First-principles data

crystal  space group  system  method  remark  result  measured
AuCuSn2  P-3m1  +1.5% biaxial strain in the (0001) plane  PBEsol  -  strain normal to the (0001) plane -0.918 %  -
Ga2Al2P3As  Amm2  +5.4% shear strain between [001] and [010]  GFN1-xTB (tight binding)  -  energy relative to the unstrained cell 9.038 meV/atom; shear stress 2.505 GPa  -
SnWO₅  Pmn2₁, no. 31  P = 6 GPa  PBE0@PBE  -  computed smallest direct gap 3.585 eV  -
BAlAsSb  R3m, no. 160  -  PBE  without LO-TO splitting  highest zone-center phonon frequency 530 cm-1  -
hafnium germanate  P321, no. 150  P = 0.5 GPa  HSE06@PBE  -  computed smallest direct gap 5.801 eV  -
CdGa2S4  Fd-3m  -1.2% uniaxial strain along [001]  HSE06@PBE  -  computed band gap 2.3 eV  unstrained CdGa2S4 (defect chalcopyrite, I-4): band gap 3.44 eV (298 K)
InAlO₃  P6₃/mmc, no. 194  (0001) in-plane biaxial strain of +1%  PBEsol  -  volume 11 Å³/atom  -
AgIn  P6̄m2, no. 187  (0001) in-plane biaxial strain of +1.5%  PBEsol  -  volume 20 Å³/atom  -
MnSn  P2₁3, no. 198  -  PET-OMat-S (machine-learned potential)  -  volume 18 Å³/atom  -
Ta4MoN4Cl4  P3m1  -  rev-vdW-DF2  -  volume 17 Å³/atom  -
ZnTe  F-43m  +3% biaxial strain in the (001) plane  PBEsol  doubtful  static dielectric constant 12  unstrained ZnTe (zincblende, F-43m): static permittivity 10.1 (single crystal)
Nb3W2Mo2  Fmm2  +2.25% biaxial strain in the (001) plane, other dimensions held  PET-OMat-S (machine-learned potential)  -  energy relative to the unstrained cell 25.29 meV/atom; mean in-plane stress, positive in tension 10.08 GPa  -
Sn₂SSe₂Te  P3m1, no. 156  -  PBE+D3(BJ)  -  density 5.944 g/cm³; mean distance to the nearest neighbour 2.774 Å; lattice constant a 3.823 Å; lattice constant c 12.25 Å; mean distance from the Sn site to its 6 nearest neighbours 2.914 Å  -
Sn₃GeO₈  P2, no. 3  uniaxial [010] strain of +2%, laterally clamped  HSE06@PBE  -  computed band gap 2.8 eV  -
Li2TaNbO6  C2  -0.5% uniaxial strain along [001]  PBEsol  -  longest distance from O to its first shell of neighbours 2.079 Å; mean transverse strain -0.012 %  -
GaAlSb₂  Ima2, no. 46  -  optB88-vdW  -  mean electron effective mass 0.05 m_e  -